Computed values

With transition-state theory on HSE06-D3(BJ)//r2SCAN+rVV10 with a CCSD(T) cluster correction, we obtain for the etch step (*O)3Si(CH3) + HF(g) + NH3(g) → (*O)2SiF(CH3) + *OH + NH3(g) (HF breaking the Si-O back bond, with NH3 as the proton's relay) on amorphous SiO2 with 4.1 Si-CH3 per nm² (at the Si that starts bonded to O at 1.61, O at 1.64, O at 1.66 and C at 1.84 Å, whose 1.66 Å bond breaks, 1.45 nm² cell) (remark: r2SCAN+rVV10 missed its lab check on barriers; may include the release of crowding strain; one patch of a glass that a learned potential made; one site of one small amorphous model) a log10(k/s⁻¹) for barrier crossing from the adsorbed state at 25 °C of 2.9, a log10(k/s⁻¹) for barrier crossing from the adsorbed state at 250 °C of 6.6 and a log10(k/s⁻¹) for barrier crossing from the adsorbed state at 600 °C of 8.6.
Calculations on the reaction GeH4(g) → GeH3* + H* (dissociative adsorption) at two bonded surface atoms (bare Si and bare Si) on Si(110) with H termination away from the reaction site (in-plane supercell area 1.25 nm²) with transition-state theory on HSE06-D3(BJ)//r2SCAN+rVV10 with a CCSD(T) cluster correction (remark: r2SCAN+rVV10 missed its lab check on barriers) yield a log10(k/s⁻¹) from the adsorbed state at 800 °C of 9.7.
With transition-state theory on ωB97M-V//r2SCAN+rVV10, we obtain for the etch step (*Ge)2GeF2 + HF(g) + H2O(g) → (*Ge)GeF3 + *GeH + H2O(g) (HF breaking the Ge-Ge back bond, with H2O as the proton's relay; once the site has reacted with 1 HF) on Si0.5Ge0.5(100)(2×1) with one H per dimer atom (1.22 nm² slab cell) (remark: r2SCAN+rVV10 missed its lab check on barriers; one random arrangement of the alloy) a log10(k/s⁻¹) from the adsorbed state at 25 °C of -19.1, a log10(k/s⁻¹) from the adsorbed state at 250 °C of -5.7 and a log10(k/s⁻¹) from the adsorbed state at 600 °C of 1.4.